First-principles data

formula & symmetry & system & method & remark & result \\
\hline
AlGaIn4Sc6 & I4/mmm & - & hybrid DFT (HSE06) & - & calculated band gap Eg 0.00 eV \\
rhombohedral BaBiO3 & R-3 & +3.38% shear strain between [1-100] and [0001] & DFT (r2SCAN) & doubtful: the cells may differ in a second way, such as a distortion that only some of them made, so their differences needn't come from the stated change & mean nearest-neighbour distance 2.262 Å; shortest Bi–X distance (X in the first shell) 2.119 Å; longest center-to-vertex distance in the Bi coordination polyhedron 2.313 Å \\
KScTe2 & P-42_1m & - & hybrid DFT (HSE06) & - & calculated smallest direct gap 1.478 eV \\
BaO10Si2Sr5 & Fmm2 & (001)-plane biaxial strain: -1.2% & SCAN & - & calculated smallest direct gap 4.255 eV \\
Ca2CsRbSb2 & P4mm & - & PBE0 & - & calculated band gap Eg 2.80 eV \\
ZnSc2SeTe3 & P1 & - & hybrid DFT (HSE06) & - & calculated band gap Eg 2.07 eV \\
Ga3B3As4Sb2 & P3m1 & on the lattice of Al3B3As4Sb2 & DFT (r2SCAN) & - & mean nearest-neighbour distance 2.292 Å; mean bond length between the Ga site and its 4 nearest neighbours 2.433 Å \\
LiNbO3-type MgO3Si & - & - & TPSS & - & hole effective mass mh* harmonically averaged over directions 1.789 m0 \\